Calculations on C48Cr47Fe [#189] with r2SCAN meta-GGA yield a calculated density of 6.51 g/cc, an E_hull (compound itself excluded from the hull) of 97 meV per atom, an E_coh per atom of 5.47 eV/atom and a density of states at the Fermi level of 0.29 per eV per atom. Calculations on Hf3TaO [Pm-3m] with r2SCAN meta-GGA yield a calculated density of 13.93 g/cc, an E_hull (compound itself excluded from the hull) of 94 meV per atom, an E_coh per atom of 7.06 eV/atom and a density of states at the Fermi level of 0.43 per eV per atom. With DFT (PBEsol), we obtain for NSiV3 [#63] a calculated density of 5.84 g/cc, an E_hull (compound itself excluded from the hull) of 26 meV per atom and a density of states at the Fermi level of 0.60 per eV per atom. Calculations on AsCZr3 [#63] with r2SCAN meta-GGA yield a calculated density of 6.93 g/cc, an E_hull (compound itself excluded from the hull) of -44 meV per atom, an E_coh per atom of 6.61 eV/atom and a density of states at the Fermi level of 0.39 per eV per atom. With r2SCAN meta-GGA, we obtain for Ag2Ca3Sn [#63] a calculated density of 4.52 g/cc, an E_hull (compound itself excluded from the hull) of 82 meV per atom, an E_coh per atom of 2.98 eV/atom and a density of states at the Fermi level of 0.30 per eV per atom. Calculations on LiNpO4 [#14] with r2SCAN meta-GGA yield a calculated density of 6.53 g/cc, an E_hull (compound itself excluded from the hull) of 29 meV per atom and an E_coh per atom of 5.47 eV/atom. Calculations on Al3CuHf2 [#166] with r2SCAN meta-GGA yield a calculated density of 8.46 g/cc, an E_hull (compound itself excluded from the hull) of -25 meV per atom, an E_coh per atom of 5.07 eV/atom and a density of states at the Fermi level of 0.58 per eV per atom. Calculations on BaCaSn [#62] with r²SCAN+rVV10 yield a calculated density of 4.37 g/cc, an E_hull (compound itself excluded from the hull) of -58 meV per atom and an E_coh per atom of 3.48 eV/atom. With r²SCAN+rVV10, we obtain for 2H-TaTe2 [P63/mmc] a calculated density of 8.75 g/cc, an E_hull (compound itself excluded from the hull) of 26 meV per atom and a density of states at the Fermi level of 0.46 per eV per atom. When TaTe2 (phase not stated) is measured, the density is 9.4 g/cm³ (monoclinic). Calculations on S2TeZn3 [#9] with r2SCAN meta-GGA yield a calculated density of 4.81 g/cc, an E_hull (compound itself excluded from the hull) of 42 meV per atom and an E_coh per atom of 2.89 eV/atom. With r²SCAN+U, we obtain for CoNi8O16Zn7 [#166] a calculated density of 6.83 g/cc and an E_hull (compound itself excluded from the hull) of 55 meV per atom. With r2SCAN meta-GGA, we obtain for PtSc2Si [#225] a calculated density of 7.23 g/cc, an E_hull (compound itself excluded from the hull) of 201 meV per atom, an E_coh per atom of 5.50 eV/atom and a density of states at the Fermi level of 0.46 per eV per atom. With r2SCAN meta-GGA, we obtain for O4SnZr [#13] a calculated density of 6.20 g/cc, an E_hull (compound itself excluded from the hull) of 40 meV per atom and an E_coh per atom of 6.12 eV/atom. With r²SCAN+rVV10, we obtain for AuCdNa14 [#123] a calculated density of 2.08 g/cc, an E_hull (compound itself excluded from the hull) of 38 meV per atom, an E_coh per atom of 1.33 eV/atom and a density of states at the Fermi level of 0.40 per eV per atom. With DFT (PBEsol), we obtain for Ge3Hf3Ni [#12] a calculated density of 11.62 g/cc, an E_hull (compound itself excluded from the hull) of 1 meV per atom and a density of states at the Fermi level of 0.45 per eV per atom. Calculations on Rb4TlSbCl12 [I41/amd] (no spin) with r²SCAN+rVV10 yield a calculated density of 3.54 g/cc and an E_coh per atom of 2.95 eV/atom. Calculations on B2Ir3 [#43] with r2SCAN meta-GGA yield a calculated density of 16.73 g/cc, an E_hull (compound itself excluded from the hull) of 31 meV per atom, an E_coh per atom of 6.96 eV/atom and a density of states at the Fermi level of 0.57 per eV per atom. Calculations on BiInTe2 [#160] with r²SCAN+rVV10 yield a calculated density of 7.03 g/cc, an E_hull (compound itself excluded from the hull) of 90 meV per atom, an E_coh per atom of 2.79 eV/atom and a density of states at the Fermi level of 0.01 per eV per atom. Calculations on Sr3Ni4As4 [Immm] with r2SCAN meta-GGA yield a calculated density of 6.21 g/cc, an E_hull (compound itself excluded from the hull) of 42 meV per atom, an E_coh per atom of 4.01 eV/atom and a density of states at the Fermi level of 0.61 per eV per atom. With r2SCAN meta-GGA, we obtain for N4Zr3 [#62] a calculated density of 6.29 g/cc, an E_hull (compound itself excluded from the hull) of -27 meV per atom and an E_coh per atom of 6.97 eV/atom. As measured, N4Zr3 (phase not stated) has a density of 5.9 g/cm³. Calculations on F48Ga7Ta8Tc [#1] with r2SCAN meta-GGA yield a calculated density of 4.55 g/cc, an E_hull (compound itself excluded from the hull) of 98 meV per atom and an E_coh per atom of 5.07 eV/atom. With r2SCAN meta-GGA, we obtain for AgCu4Nd [#216] a calculated density of 9.07 g/cc, an E_hull (compound itself excluded from the hull) of -13 meV per atom and a density of states at the Fermi level of 0.43 per eV per atom. With r²SCAN+rVV10, we obtain for Ag2SnTe2Se [Cmc21] a calculated density of 5.96 g/cc, an E_hull (compound itself excluded from the hull) of 56 meV per atom and an E_coh per atom of 3.05 eV/atom. With r2SCAN meta-GGA, we obtain for Ho3AlN [Pm-3m] a calculated density of 8.46 g/cc, an E_hull (compound itself excluded from the hull) of -69 meV per atom and a density of states at the Fermi level of 0.37 per eV per atom.